Simulation summary

According to r2SCAN, a Zn atom (bonded to 4 O; 3.00 Å from the defect) at an O vacancy (charge 0; the missing O was bonded to 1 In and 2 Zn; nearest metals Zn at 1.6 Å, Zn at 1.7 Å, In at 1.9 Å, Zn at 3.0 Å and Zn at 3.0 Å) in amorphous InGaZnO_x (In/Ga/Zn molar ratio 1/3/6) (remark: not checked against measurements; a learned potential made the glass; with the core hole its sign may differ) has an initial-state Zn 1s core-level binding energy shift relative to the Zn average in the defect-free film of 0.07 eV and an initial-state Zn 1s core-level binding energy shift relative to the same atom in the defect-free structure of 0.08 eV.
At the HSE06 on r2SCAN geometries level, an O atom (bonded to 1 In and 2 Ga at 1.84 to 2.34 Å) in amorphous InGaZnO_x (In/Ga/Zn molar ratio 3/1/2) (pristine structure from quench run 6) (remark: such values missed their lab check; a learned potential made the glass) shows a C_Q(¹⁷O) of 4.62 MHz.
At the rev-vdW-DF2 level, a van der Waals heterostructure of monolayer BN on polar monolayer Al₂Se₃ (α-In₂Se₃ structure) (√7×√7 on √3×√3 cells, rotated by 11°, the polar layer strained to fit, the polar layer's dipole towards BN, which lies on its fourfold side) (remark: not checked against measurements) shows a layer-layer binding energy of 15.01 meV/Å², an interlayer spacing d (between the facing atomic planes) of 3.480 Å and an electrostatic potential jump across the slab, top minus bottom vacuum of 1.826 V.
According to ωB97M-V//r2SCAN+rVV10, the reaction SiH2(g) + CH3* → CH2(SiH3)* (insertion in a surface bond) at a surface Si atom on otherwise hydrogen-covered 4H-SiC(0001) (H adsorbed on a neighbouring Si atom, 0.98 nm² slab cell) (remark: not checked against measurements; a structure isn't fully relaxed) has a precursor-state adsorption energy before reaction (negative = bound) of -0.27 eV and an energy of reaction, from isolated reactants to product of -2.32 eV.
According to transition-state theory on r2SCAN+rVV10, the reaction Si-O + HF → Si-F + H-O of one molecule with one Si-O bond in amorphous Si₂N₂O network (at a typical Si–O–Si linkage of 122°, breaking bond 1.61 Å, target Si bonded to 3 O and 1 N, leaving O to 2 Si) (remark: not checked against measurements; a learned potential made the glass; other bonds change too; the highest of 2 saddles; the attacked bond doesn't fully break; no tunnelling or back reaction) has a log10 of the pre-exponential factor in s⁻¹ at 25 °C, including the zero-point contribution of 13.5, a log₁₀ k (k in s⁻¹, from the reactant complex, 400 °C) of -0.1, a log10 of the reaction rate per bond in s⁻¹ at 400 °C, in equilibrium with the gas at 1 bar of -4.7, a log10 of the pre-exponential factor in s⁻¹ at 400 °C, including the zero-point contribution of 12.9, a log₁₀ k (k in s⁻¹, from the reactant complex, 900 °C) of 5.2 and a log10 of the reaction rate per bond in s⁻¹ at 900 °C, in equilibrium with the gas at 1 bar of -0.5.
At the r2SCAN+rVV10 level, the etch step F2(g) → F (on a further Si) + F (on the site's own Si and its neighbour Si), with the surface's Si-Si parted (the first reaction of F2 near the Si-O back bond of (*O)(*Si)(*SiF)SiF; O inserted in one of its back bonds) on (2×1)-reconstructed Si(100) carrying one F on every dimer atom (simulation cell with a 1.18 nm² cross-section parallel to the surface) shows a F–F distance at the saddle point, bond broken by the reaction of 1.41 Å and a lower limit of the imaginary vibrational frequency at the transition state of 36 cm-1.
According to r2SCAN, a Na interstitial in rhombohedral perovskite LaAlO₃ has a shortest Na–O bond length, q = +1 of 2.03 Å.
At the harmonic transition-state theory on optB88-vdW//rev-vdW-DF2 level, the elementary step Al(N(CH₃)₂)I2* → N(CH₃)₂* + AlI₂* on Al₃Ti(110) with Al termination (remark: the same calculation in rev-vdW-DF2 missed its lab check on barriers) shows a base-10 logarithm of the forward reaction rate constant in s⁻¹ at 200 °C of 4.7, a base-10 logarithm of the forward reaction rate constant in s⁻¹ at 300 °C of 6.3, a base-10 logarithm of the forward reaction rate constant in s⁻¹ at 400 °C of 7.4, a log10 of the reverse rate constant in s⁻¹ at 300 °C, per site at unit coverages of 7.8 and a log10 γ at 300 °C, γ = reaction probability per gas-surface collision of 0.0.
According to rev-vdW-DF2//r2SCAN+rVV10, the reaction O-H* + O-MoCl4* → (O)2MoCl3* + HCl (later ligand exchange; following O-H* + MoCl5 → O-MoCl4* + HCl; the grafted Mo is bonded to one O and one OH of the surface) on a-SiO₂ with 4.1 OH/nm² (cell cross-section 1.45 nm² parallel to the surface) (remark: not checked against measurements; one patch of a glass that a learned potential made) has a reaction energy to the separated products of 0.89 eV, an E_rxn, adsorbed final state, no desorption of 0.52 eV and an energy required to desorb the gaseous product of 0.37 eV.
At the RPBE//rev-vdW-DF2 level, the reaction H2* → 2 H* on Ru(0001) precovered with 1.3 PhEt per nm² (1.59 nm² cell, PhEt: ethylbenzene) shows a forward barrier E_a,fwd, referenced to the adsorbed reactant of 0.20 eV, a reverse activation energy relative to the separately adsorbed products of 0.84 eV and an E_TS relative to the gas-phase reactant of -0.04 eV.
At the binary-encounter-Bethe (BEB) theory on Hartree-Fock orbitals with an ωB97M-V threshold level, gaseous HCNH (name: iminomethyl radical) (remark: not checked against measurements) shows an electron-impact TICS at 10 eV of 0.0879 Å², an electron-impact TICS at 12 eV of 0.241 Å², an electron-impact TICS at 15 eV of 0.616 Å², an electron-impact TICS at 20 eV of 1.42 Å², an electron-impact TICS at 30 eV of 2.75 Å² and an electron-impact TICS at 50 eV of 3.93 Å².
According to r2SCAN+rVV10//rev-vdW-DF2, Rh(211) with adsorbed AlF₃ (remark: the same calculation in rev-vdW-DF2 missed its lab check; the slab's lower magnetic state isn't used) has an adsorption energy E_ads (negative = bound) of -2.24 eV and a formation energy relative to Al(s), HF(g) and H₂(g) of -6.03 eV.
According to HSE06 on r2SCAN geometries, an O atom (bonded to 3 Ga; 2.81 Å from the defect) at an O vacancy (charge 0; the missing O was bonded to 3 Ga; nearest metals Ga at 1.5 Å, Ga at 1.6 Å, Ga at 2.2 Å, Ga at 3.4 Å and Ga at 3.7 Å) in amorphous Ga-Zn oxide (Ga:Zn = 5:1) (remark: such values missed their lab check; a learned potential made the glass) has a C_Q(¹⁷O) of 4.72 MHz.
According to HSE06-D3//r2SCAN+rVV10, EtSH adsorbed on bare hexagonal La2O3(0001) (coverage 0.83 per nm², intact) (remark: not checked against measurements; at best metastable, as a reacted form is lower in r2SCAN+rVV10) has an adsorption energy (negative if bound) of -0.76 eV.
According to r2SCAN, an O atom (bonded to 2 In and 2 Ga; 3.80 Å from the defect) at an O vacancy (charge +2; the missing O was bonded to 4 In; nearest metals In at 2.3 Å, In at 2.3 Å, In at 2.6 Å, In at 2.6 Å and In at 3.3 Å) in amorphous InGaZnO_x (In/Ga/Zn molar ratio 4/2/3) (remark: not checked against measurements; a learned potential made the glass; without the cell's charged background, about 0.2 eV higher per unit of positive charge; with the core hole its sign may differ) has an initial-state O 1s core-level binding energy shift relative to the O average in the defect-free film of -0.22 eV and an initial-state O 1s core-level binding energy shift relative to the same atom in the defect-free structure of -0.07 eV.
At the transition-state theory on ωB97M-V//PBE0-D3(BJ) level, the gas-phase reaction Nb(NEtMe)5 + NH3 → Nb(NH2)(NEtMe)4 + HNEtMe (remark: not checked against measurements; the barrier from the reactants' complex may be much higher) shows a log10 of the pseudo-first-order rate coefficient (s⁻¹) at 200 °C under 100 Pa of the co-reactant of -2.3, a log10 of the pseudo-first-order rate coefficient (s⁻¹) at 300 °C under 100 Pa of the co-reactant of -1.5 and a log10 of the pseudo-first-order rate coefficient (s⁻¹) at 400 °C under 100 Pa of the co-reactant of -1.0.
At the r2SCAN level, the Σ5 (210)[001] symmetric tilt grain boundary in CsCl-type NiAl (remark: not checked against measurements) shows an excess energy of the grain boundary per unit area of 1.189 J m⁻² and a ΔV/A of 0.34 Å.
According to r2SCAN-D4//ωB97X-D3(BJ), the gas-phase dissociative electron attachment e⁻ + ZnCl2(thf) → ZnCl2⁻ + THF (thf: tetrahydrofuran) (remark: not checked against measurements) has a minimum energy thermochemically required for the reaction at 0 K of -0.41 eV.
At the a collision-limit estimate on PBE0-D3(BJ) level, the gas-phase reaction ReCp(vtms)(CO)2 → ReCp(CO)2 + SiMe3(vinyl) (vtms: vinyltrimethylsilane) (remark: not checked against measurements) shows an upper limit of log10 k∞ (k∞ in s⁻¹) at 200 °C of -5.3, an upper limit of log10 k∞ (k∞ in s⁻¹) at 300 °C of -0.8 and an upper limit of log10 k∞ (k∞ in s⁻¹) at 400 °C of 2.3.
At the r2SCAN ΔSCF on r2SCAN+rVV10 geometries level, a surface Al atom (bonded to 3 N, and to F of the adsorbate; 2.0 Å below the adsorbate-free surface's top heavy atom) beside reacted F2 (split into HF (with H from the slab, with no bond to the surface) and F (on Al)) on NH₂-terminated AlN(0001) with NH₃ replacing NH₂ on one in four of the top Al atoms (adsorbed at a surface density of 1.00 × 10¹⁴ per cm²) (remark: its lab check passed, but had no case like this; the slab has an unscreened polarization field; the slab's own field lowers the top's lines by roughly 0.55 eV against the substrate's; its calibration, in a metal, may not carry over; other products may be lower) shows an Al 2p3/2 core-electron binding energy (CEBE) from the adsorbate-free substrate's vacuum level on a scale anchored to one measured line of 77.57 eV.
According to rev-vdW-DF2, the reaction CH3* + O* → CH2* + OH* on Pt(111) has a TS C···H distance (bond cleavage) of 1.36 Å, a H-O separation at the saddle point for the nascent bond of 1.22 Å, a magnitude of the imaginary frequency at the transition state in the rigid-slab approximation of 1330 cm-1, a net QTAIM charge on the adsorbate in the transition state of -0.51 e and a zero-point energy correction to the forward activation energy of -0.16 eV.
According to ωB97M-V//ωB97X-D3(BJ), gaseous SOF2 (name: thionyl fluoride) has an O 2p contribution to the orbital from which the electron is removed in vertical ionisation of 53 %, a F 2p contribution to the orbital from which the electron is removed in vertical ionisation of 17 %, a S 3s contribution to the orbital from which the electron is removed in vertical ionisation of 14 %, a S 3p contribution to the orbital from which the electron is removed in vertical ionisation of 12 %, a contribution from outside the free atoms' occupied shells to the orbital emptied by vertical ionisation of 4 % and an rms radius of the hole orbital for vertical ionization of 1.4 Å.
According to scalar-relativistic PBE0, an isolated system of one neutral sulfur atom and one neutral chlorine atom (lowest electronic state found, relative to the separated-atom limit) (remark: not checked against measurements) has an energy relative to the separated atoms at R = 1.6 Å of -0.228 eV and an energy relative to the separated atoms at R = 1.8 Å of -2.652 eV.
According to r2SCAN with semicore states, an O atom (bonded to 4 In at 2.08 to 2.31 Å) (the higher in coupling of 2 such) in amorphous InGaZnO_x (In/Ga/Zn molar ratio 5/1/3) (pristine structure from quench run 3) (remark: such values missed their lab check; a learned potential made the glass) has a C_Q(¹⁷O) of 3.00 MHz.
At the rev-vdW-DF2//r2SCAN+rVV10 level, the reaction SiMe3(NMe2) → SiMe3* + NMe2* (dissociative adsorption) on bare TiN film surface, (100) orientation (cell cross-section 1.16 nm² parallel to the surface) (remark: not checked against measurements; its electronic state is in doubt) shows a precursor-state adsorption energy before reaction (negative = bound) of -0.98 eV.
At the r2SCAN level, B substituting for Ti in anatase TiO₂ (remark: this charge state isn't settled) shows a QTAIM charge of the B atom with the defect in the +3 charge state of 2.44 e, a QTAIM charge of the B atom with the defect in the +2 charge state of 2.43 e and a QTAIM charge of the B atom with the defect in the -1 charge state of 2.43 e.
According to HSE06, interstitial O in amorphous In-Ga oxide (In:Ga = 1:1) (at a site where it rests at charge 0 as a peroxide ion, with O bonded to Ga at 1.93 Å, and O bonded to Ga at 1.87 Å, Ga at 1.91 Å) (remark: a learned potential made the glass; not checked against measurements, and a related check on crystals missed; one site in one model) has a (0/2−) level relative to the valence band maximum of 1.65 eV.
At the r2SCAN-D4//ωB97X-D3(BJ) level, the gas-phase dissociative electron attachment e⁻ + iPrCpH → iPrCp⁻ + H (parent molecule: 1-isopropylcyclopentadiene) (remark: not checked against measurements) shows a minimum energy thermochemically required for the reaction at 0 K of 1.58 eV.
At the PBEsol (partly with r2SCAN force constants) + T-matrix and Boltzmann transport level, Mn substituting for Si in beta-Si₃N₄ (1 × 10^20 defects per cm^3, each with charge -2 and 5 unpaired electrons, no phonon scattering by free carriers) (remark: the same calculation in r2SCAN missed its lab check on dopants that give free carriers; the defect's scattering is probably a little low; leaves out scattering by the defect's spin or reorientation; may not be converged in the phonon mesh; this method makes the pure crystal's conductivity far too high) shows a 300 K lattice thermal conductivity k_⊥c of 48.9 W m-1 K-1 and a phonon thermal conductivity parallel to the c-axis at T = 300 K of 86.5 W m-1 K-1.
At the HSE06 (relaxed in HSE06) level, a-In-Zn-O (In:Zn = 5:1) containing an F_i defect (E_F − E_CBM = 0, Δμ = 0 with respect to ½F₂) (remark: a learned potential made the glass; not checked against measurements) shows a standard deviation of the defect formation energy across sites (q = -1) of 0.27 eV.
At the HSE06 level, an O vacancy plus 2 extra H atoms near the interface between (001)-oriented bixbyite In₂O₃ and an amorphous Al₂O₃ overlayer (0.1 Å into the a-Al₂O₃ from interface 1) (remark: one site in one model; a nearby site is lower; a lower state of another sort isn't counted; a lower structure may be missing; the passivant doesn't stay bonded at the defect; its depth differs with its charge; not checked against measurements) shows a binding energy of 2 H relative to free atoms (positive = bound), in charge state +2 before and after of 5.44 eV.
At the a collision-limit estimate on r2SCAN-D4//PBE0-D3(BJ) level, the gas-phase reaction Zn(acac)2(PMe3) → Zn(acac)2 + PMe3 (acac: acetylacetonato) (remark: not checked against measurements) shows an upper limit of log10 k∞ (k∞ in s⁻¹) at 200 °C of 12.0 and an upper limit of log10 k∞ (k∞ in s⁻¹) at 300 °C of 12.9.